Al(N(CH3)2)2(dmap) adsorbed on Al-terminated NiAl(100), dmap: 1-dimethylamino-2-propoxide by detailed balance with unit sticking on r2SCAN+rVV10//rev-vdW-DF2 (remark: the same calculation in rev-vdW-DF2 missed its lab check on binding energies) => log10 of the rate constant for desorption in s⁻¹ at 200 °C -16.4, log10 of the rate constant for desorption in s⁻¹ at 300 °C -10.0, log10 of the rate constant for desorption in s⁻¹ at 400 °C -5.5
HN(CH3)2 adsorbed on Al/Cu-terminated η2-CuAl(001) (axes b < c < a) by detailed balance with unit sticking on RPBE//rev-vdW-DF2 (remark: the same calculation in rev-vdW-DF2 missed its lab check on binding energies) => log10 of the rate constant for desorption in s⁻¹ at 200 °C 10.8, log10 of the rate constant for desorption in s⁻¹ at 300 °C 11.8, log10 of the rate constant for desorption in s⁻¹ at 400 °C 12.5